Simulation summary

crystal; space group; system; functional; remark; result
HfNbSn₂S₈; Pm, No. 6; 2D slab, 2 ML; r²SCAN+D3(BJ); doubtful; work function φ 5.77 eV
K₂LiRhH₆; Fm3̄m, No. 225; -; DFT-PBEsol; -; "Voigt–Reuss–Hill shear modulus 19.72 GPa; VRH Young's modulus 49.57 GPa; elastic constant C11 46.05 GPa; elastic constant C12 27.93 GPa; elastic constant C44 32.97 GPa; highest phonon frequency at q = 0 for the cell used in the calculation 1791 1/cm"